First-principles data

Within DFT-r2SCAN, orthorhombic CsAu4Sn2 [Fmm2, No. 42] is found to have a density of 10.10 g/cm³, a cohesive energy of 3.16 eV/atom and a states at Fermi level of 0.379 per eV per atom.
Within DFT-r2SCAN, tetragonal BaHf2Pd2 [I4/mmm, No. 139] (treated as non-magnetic) is found to have a density of 10.34 g/cm³, a cohesive energy of 5.08 eV/atom and a states at Fermi level of 0.62 per eV per atom.
monoclinic lithium cesium tungstate [Cc, No. 9] was studied in DFT-r2SCAN, where its density equals 4.47 g/cm³, its energy above competing phases equals -25 meV/atom and its cohesive energy equals 5.51 eV/atom.
Ba2YTaO6 [Fm-3m] was studied in DFT-r2SCAN, where its density equals 7.03 g/cm³, its energy above competing phases equals -84 meV/atom and its cohesive energy equals 6.80 eV/atom.
Within DFT-PBEsol, tetragonal Zr2Bi [I4/mmm, No. 139] is found to have a density of 9.38 g/cm³ and a states at Fermi level of 0.85 per eV per atom.
Re4Al3Si5 [Pmm2] was studied in DFT-r2SCAN, where its density equals 10.06 g/cm³, its energy above competing phases equals 74 meV/atom, its cohesive energy equals 5.72 eV/atom and its states at Fermi level equals 0.20 per eV per atom.
Within r2SCAN+D4, CuI [P4/nmm] is found to have a density of 5.96 g/cm³. When CuI (marshite, F-43m) is measured, the density is 5.62 g/cm³ (298 K).
Within DFT-PBEsol, tetragonal RbAcMo2O8 [I-4, No. 82] is found to have a density of 5.53 g/cm³.
trigonal Tl2Mg2Te3 [P-3m1, No. 164] was studied in r2SCAN+rVV10, where its density equals 6.12 g/cm³ and its cohesive energy equals 2.92 eV/atom.
TiS3 [P21/m] was studied in r2SCAN+rVV10, where its density equals 3.22 g/cm³ and its cohesive energy equals 4.70 eV/atom. In experiments on TiS3 (P21/m), the density is 3.25 g/cm³ (x-ray).
Within optB86b-vdW, rhombohedral Dy2CBr2 [R-3m, No. 166] is found to have a density of 7.05 g/cm³ and an energy above competing phases of -18 meV/atom.
Within DFT-r2SCAN, KH2PO4 [Fdd2] is found to have a density of 2.34 g/cm³, an energy above competing phases of -23 meV/atom and a cohesive energy of 4.48 eV/atom. Experiment gives KH2PO4 (I-42d) a density of 2.34 g/cm³ (single crystal).
trigonal NiCu2Be3 [P-3m1, No. 164] was studied in DFT-r2SCAN, where its density equals 6.36 g/cm³, its energy above competing phases equals 20 meV/atom, its cohesive energy equals 4.18 eV/atom and its states at Fermi level equals 0.32 per eV per atom.
K2ZrF6 [Pmn21] was studied in DFT-r2SCAN, where its density equals 3.16 g/cm³, its energy above competing phases equals 27 meV/atom and its cohesive energy equals 5.08 eV/atom. In experiments on K2ZrF6 (monoclinic, C2/c), the density is 3.48 g/cm³ (293 K).
orthorhombic AgHg [Pmma, No. 51] was studied in DFT-r2SCAN, where its density equals 13.07 g/cm³, its energy above competing phases equals 50 meV/atom, its cohesive energy equals 1.61 eV/atom and its states at Fermi level equals 0.31 per eV per atom.
Within DFT-r2SCAN, cubic GdMg3 [Fm-3m, No. 225] is found to have a density of 3.87 g/cm³, a cohesive energy of 2.39 eV/atom and a states at Fermi level of 0.36 per eV per atom.